copper (Cu) (space group Fm3̄m, #225) | PBEsol (remark: not checked against measurements) | ρλ at constant λ 6.52 ×10⁻¹⁶ Ω m²
Rh₇Mg₄P₆ (space group Im3̄m, #229), r²SCAN geometry | r2SCAN | ρλ at constant λ 30.3 ×10⁻¹⁶ Ω m²
YPtSn (space group Pnma), r2SCAN structure, axes b < a < c | r2SCAN | product of bulk resistivity and electron mean free path for current along a, with constant mean free path 25.7 ×10⁻¹⁶ Ω m² | ρ₀λ product along b (constant mean free path approximation) 12.5 ×10⁻¹⁶ Ω m² | ρ₀λ product along c (constant mean free path approximation) 25.0 ×10⁻¹⁶ Ω m² | ρλ product (constant mean free path, from the direction-averaged conductivity) 18.8 ×10⁻¹⁶ Ω m²
Ga₄Ca (space group I4/mmm, #139), r²SCAN geometry | r2SCAN | product of bulk resistivity and electron mean free path for current along a, with constant mean free path 16.6 ×10⁻¹⁶ Ω m² | ρ₀λ product along c (constant mean free path approximation) 52.0 ×10⁻¹⁶ Ω m² | ρλ product (constant mean free path, from the direction-averaged conductivity) 21.4 ×10⁻¹⁶ Ω m²
C15 Mo₂Zr | r²SCAN with spin–orbit coupling (remark: not checked against measurements) | ρλ at constant λ 12.0 ×10⁻¹⁶ Ω m²
NiZrP₂ (space group P4/nmm, #129), r²SCAN geometry | r²SCAN with spin–orbit coupling | product of bulk resistivity and electron mean free path for current along a, with constant mean free path 15.3 ×10⁻¹⁶ Ω m² | ρ₀λ product along c (constant mean free path approximation) 55.9 ×10⁻¹⁶ Ω m² | ρλ product (constant mean free path, from the direction-averaged conductivity) 20.2 ×10⁻¹⁶ Ω m²
barium disilicide (BaSi₂) (space group P6/mmm, #191), r²SCAN geometry | PBEsol (remark: the lattice has imaginary phonons at 295 K in one or more functionals) | product of bulk resistivity and electron mean free path for current along a, with constant mean free path 9.46 ×10⁻¹⁶ Ω m² | ρ₀λ product along c (constant mean free path approximation) 30.2 ×10⁻¹⁶ Ω m² | ρλ product (constant mean free path, from the direction-averaged conductivity) 12.3 ×10⁻¹⁶ Ω m²
BeTa₂ (space group I4/mcm, #140), r²SCAN geometry | r²SCAN with spin–orbit coupling | product of bulk resistivity and electron mean free path for current along a, with constant mean free path 14.2 ×10⁻¹⁶ Ω m² | ρ₀λ product along c (constant mean free path approximation) 9.56 ×10⁻¹⁶ Ω m² | ρλ product (constant mean free path, from the direction-averaged conductivity) 12.2 ×10⁻¹⁶ Ω m²
Rh₅Sc₃B₂ (space group P4/mbm, #127), r²SCAN geometry | PBEsol | product of bulk resistivity and electron mean free path for current along a, with constant mean free path 26.2 ×10⁻¹⁶ Ω m² | ρ₀λ product along c (constant mean free path approximation) 9.99 ×10⁻¹⁶ Ω m² | ρλ product (constant mean free path, from the direction-averaged conductivity) 17.0 ×10⁻¹⁶ Ω m²
Ca2Ni3Ge2 (space group Pmma), r2SCAN structure, axes b < c < a | r²SCAN with spin–orbit coupling | product of bulk resistivity and electron mean free path for current along a, with constant mean free path 18.4 ×10⁻¹⁶ Ω m² | ρ₀λ product along b (constant mean free path approximation) 12.5 ×10⁻¹⁶ Ω m² | ρ₀λ product along c (constant mean free path approximation) 75.3 ×10⁻¹⁶ Ω m² | ρλ product (constant mean free path, from the direction-averaged conductivity) 20.3 ×10⁻¹⁶ Ω m²
β-Pd₃Nb, at the r2SCAN equilibrium geometry, lattice constants ordered c < a < b | LAK | product of bulk resistivity and electron mean free path for current along a, with constant mean free path 9.43 ×10⁻¹⁶ Ω m² | ρ₀λ product along b (constant mean free path approximation) 57.3 ×10⁻¹⁶ Ω m² | ρ₀λ product along c (constant mean free path approximation) 34.6 ×10⁻¹⁶ Ω m² | ρλ product (constant mean free path, from the direction-averaged conductivity) 19.7 ×10⁻¹⁶ Ω m²
CsC8 (space group P6/mmm), r2SCAN structure | r2SCAN | product of bulk resistivity and electron mean free path for current along a, with constant mean free path 15.4 ×10⁻¹⁶ Ω m² | ρ₀λ product along c (constant mean free path approximation) 177 ×10⁻¹⁶ Ω m² | ρλ product (constant mean free path, from the direction-averaged conductivity) 22.1 ×10⁻¹⁶ Ω m²
L21 SnTiNi₂, r²SCAN geometry | r²SCAN with spin–orbit coupling (remark: the lattice has imaginary phonons at 295 K in one or more functionals) | ρλ at constant λ 12.9 ×10⁻¹⁶ Ω m²
CaBe2Ge2 (space group P4/nmm), r2SCAN structure | HSE06 | product of bulk resistivity and electron mean free path for current along a, with constant mean free path 15.2 ×10⁻¹⁶ Ω m² | ρ₀λ product along c (constant mean free path approximation) 130 ×10⁻¹⁶ Ω m² | ρλ product (constant mean free path, from the direction-averaged conductivity) 21.6 ×10⁻¹⁶ Ω m²
GaPt₃ (space group P4/mbm, #127), r²SCAN geometry | LAK | product of bulk resistivity and electron mean free path for current along a, with constant mean free path 13.2 ×10⁻¹⁶ Ω m² | ρ₀λ product along c (constant mean free path approximation) 19.5 ×10⁻¹⁶ Ω m² | ρλ product (constant mean free path, from the direction-averaged conductivity) 14.8 ×10⁻¹⁶ Ω m²
Heusler InZrAu₂ (space group Fm3̄m, #225), r²SCAN geometry | LAK | ρλ at constant λ 14.6 ×10⁻¹⁶ Ω m²